First-principles data

We ran HISS on a (010) film of CoPtGe (about 9 Å thick (on the ordered crystal's own axes), with Ni for the outermost Co) and found that its N(E) within ~0.2 eV of EF is 0.283 states/eV per atom, its spin polarization near EF is 7.64 % and its largest atomic spin magnetic moment is 1.806 Bohr magnetons.
We ran r2SCAN on LuNbSi in P4/nmm and found that its lattice constant a is 3.961 angstrom, its lattice constant c is 7.532 angstrom, its density ρ is 8.318 g/cm³, its average nearest-neighbor distance is 2.791 angstrom and its average distance from Lu to its 5 nearest neighbors is 2.923 angstrom.
When the (001) surface of TaNi6Cu5 in P2/m (12.2 Å film) is calculated with HSE06 (remark: doubtful: it includes the strain energy of another functional's geometry), the surface formation energy is 1.57 J m⁻².
When the (101) scheelite lanthanum orthoniobate surface (9.7 Å film) is calculated with HSE06, the average nearest-neighbor distance is 1.934 angstrom, the separation of the film's two opposite outermost atomic planes is 8.759 angstrom and the minimum atomic pair distance r_min is 1.807 angstrom.
When the neutral point defect v_Al (site 1 of 4) in monoclinic ordered Sc0.5Al0.5N in Pm, No. 6 (32-atom cell) is calculated with PBEsol (remark: doubtful), the net spin magnetic moment per cell is 1 Bohr magnetons.
When a (100) film of Ag2BaGe2 (about 9 Å thick, with Cu for the outermost Ag) is calculated with HSE06, the work function φ is 3.45 eV.
We ran PBEsol on the (110) tetragonal ZnScY2 surface in P4mm, No. 99 (7.3 Å film) and found that its surface formation energy is 1.13 J m⁻².
When the (100) surface of FrAuI2Cl in I4/mmm (4.1 Å film) is calculated with HSE06, the ionization energy is 6.30 eV.
When the neutral point defect v_N (next to 1 Al, 2 Ga and 1 Sc) in monoclinic ordered Sc0.5Ga0.25Al0.25N in Pm, No. 6 (32-atom cell) is calculated with r2SCAN, the average nearest-neighbor outward relaxation at the defect site is -0.023 angstrom and the largest displacement magnitude among host-lattice atoms is 0.108 angstrom.
We ran LDA on orthorhombic Cu2SrO3 in Pmmn, No. 59 (remark: doubtful: it includes the strain energy of another functional's geometry) and found that its ΔHf is -1.60 eV/atom.
We ran PBEsol on the point defect Hf_In (site 2 of 3) in triclinic In3ZnAsSe4 in P1, No. 1 (1 in 12) and found that its substitutional energy is -0.01 eV.
We ran r2SCAN on the (100) surface of Ga5P3As2 in C2 (8.7 Å film) and found that its ionization energy is 4.95 eV.